Simulation summary

Formula & Symmetry & Case & Functional & Remark & Result \\
\hline
CH3OH* → CH3* + OH* step on chd-precovered Ru(10-15) (1.2 chd nm⁻²) & - & 1.69 nm² cell, chd: 1,3-cyclohexadiene & optB88-vdW//rev-vdW-DF2 & the same calculation in rev-vdW-DF2 missed its lab check on clean surfaces' barriers; the clean surface was searched harder than the layer; the clean surface's cell may differ in width & change in transition-state energy from the clean surface, with both energies relative to the gas 0.40 eV \\
Cl adatom adsorbed above the outer S atomic plane of free-standing monolayer Janus 2H-MoSSe & - & - & HSE06 & - & stable charge state at midgap Fermi level 0.00 e; highest stable charge state 1 e; minimum stable charge state -1 e \\
TiC & Fm-3m & Be on Ti's site, rich limits set by the pure elements or spontaneous vacancies, ignoring other compounds & r2SCAN & not checked against measurements & Be impurity formation energy in the Ti-rich limit, referenced to bulk Be 4.04 eV; Be impurity formation energy in the C-rich limit, referenced to bulk Be 3.24 eV \\
amorphous In-Zn oxide (In:Zn = 1:2) & - & O atom (bonded to 2 In and 2 Zn at 1.97 to 2.22 Å), defect-free, quenched sample 4 & r2SCAN & such values missed their lab check; a learned potential made the glass & nuclear quadrupole coupling constant C_Q of ¹⁷O -1.20 MHz; electric field gradient asymmetry parameter 0.75 \\